First-principles data

At the PET-OMat-S (machine-learned potential) level, Ru2CoAl2 (I4/mmm, no. 139) shows an average volume per atom of 13 Å3/atom.

At the GGA-PBEsol level, Pd2Au8Ag (C2/m) shows an E_f of -0.1 eV per atom.

At the MACE-MPA-0 (machine-learned potential) level, TiZrO (P3m1, no. 156) shows a C44 of 77.27 GPa, a Voigt-Reuss-Hill Poisson ratio ν_VRH of 0.320, a polycrystalline P-wave velocity of 6.911 km s⁻¹, a S-wave velocity of the polycrystalline material of 3.554 km s⁻¹ and a Debye temperature Θ_D from the average sound velocity of 488.5 K.

According to mBEEF, Mo2W2ReS9Te (Cm, no. 8) has a magnetization M of 0.0 μB per atom.